DFT results

| Formula | Symmetry | Case | Functional | Remark | Result |
|---|---|---|---|---|---|
| orthorhombic ordered In0.5Ga0.5N | No. 31 | -2% biaxial strain in the (001) plane | GFN1-xTB (tight binding) | - | strain-induced change in total energy 6.651 meV/atom; direction-averaged in-plane stress σip (positive for tension) -3.680 GPa |
| orthorhombic ordered InAs0.5Sb0.5 | No. 21 | -1.5% uniaxial strain along [100] | DFT (PBEsol) | - | density of states N(E) averaged over approximately EF ± 0.2 eV 0.398 states/eV per atom; strain-induced change in total energy 1.168 meV/atom; applied uniaxial stress (σ > 0 for tension) -1.030 GPa |
| monoclinic intermetallic FeZn13 | No. 12 | - | DFT-LDA | - | magnetization M 0.03 Bohr magnetons per atom |
| monoclinic ordered AlP0.625As0.375 | No. 6 | - | DFT-LDA | - | V/N 20.8 Å³ per atom |
| rhombohedral BAl3AsSb3 | No. 160 | - | SevenNet-l3i5 (machine-learned potential) | - | wavenumber of the lowest-lying optical phonon at the Brillouin zone centre (negative if imaginary) 44.25 cm-1 |
| AuMn2TiO4 | Pmmm | - | DFT (PBEsol) | - | density of states N(E) averaged over approximately EF ± 0.2 eV 0.213 states/eV per atom; degree of spin polarisation around EF -64.19 %; highest spin magnetic moment among all atomic sites 4.184 μ_B |
| orthorhombic intermetallic FeCoPt2 | No. 65 | - | PET-OMat-S (machine-learned potential) | - | Hill shear modulus 92.60 GPa; isotropic Young's modulus in the Voigt–Reuss–Hill (VRH) scheme 226.5 GPa; isotropic Poisson ratio (VRH) 0.223; longitudinal wave velocity of the polycrystalline aggregate 4.129 km s⁻¹; transverse sound velocity vt of the polycrystalline aggregate 2.465 km s⁻¹; θD from the mean sound velocity 339.0 K |
| monoclinic platinum ruthenium nickel silicide (PtRuNi2Si4) | No. 6 | +1.6% biaxial strain in the (001) plane | DFT-LDA | - | computed band-gap energy 0.00 eV |
| monoclinic rubidium gold bromide (RbAuBr4) | No. 14 | - | HSE06@PBE | - | computed band-gap energy 2.56 eV |
| colquiriite LiCaAlF6 | - | - | DFT-LDA | doubtful | direction-averaged hole mass mh (harmonic mean) 7.274 m₀ |
| Ge3SiO8 | C2/m | -0.8% uniaxial strain along [001] | GLLB-SC | - | direction-averaged hole mass mh (harmonic mean) 1.664 m₀ |
| ScInGaAlO6 | R3 | -3% biaxial strain in the (0001) plane | DFT (PBE) | - | a 5.060 Å; c lattice constant 14.08 Å; density 5.626 g/cm³; mean nearest-neighbour distance 1.937 Å; minimum first-shell distance around Sc 2.043 Å; first-shell Sc bond distance (max.) 2.164 Å |